DFT results

LiTi2Al3 (space group P4/mmm) by r²SCAN => E_form -0.34 eV/atom
ZnBeTe2 (space group I-42d) by r²SCAN+rVV10 => E_form -0.49 eV/atom
Zr2NiGa3 (space group P2/m) by r²SCAN => E_form -0.61 eV/atom
In2SbP (space group I-42d) by r²SCAN+rVV10 => E_form -0.25 eV/atom
Rh5Ga2Al (space group Pbam) by r²SCAN => E_form -0.64 eV/atom
Ti4RhAg (space group P4/mmm) by r²SCAN => E_form -0.34 eV/atom
RuCu48Sn15 (space group Fmm2) by r²SCAN => E_form 0.05 eV/atom
Zn(IO3)(OH) (space group Cc) by r²SCAN+rVV10 => E_form -0.85 eV/atom
Na8Tl7Ni8GaF48 (space group P312) by HSE06 => E_form -2.35 eV/atom
AgCu15Si8Se16S8 (space group P1) by r²SCANh => E_form -0.45 eV/atom
Ag2CuPO4 (space group P1) by r²SCAN => E_form -1.25 eV/atom
ScIr3B (space group Pm-3m) by r²SCAN+rVV10 => E_form -0.68 eV/atom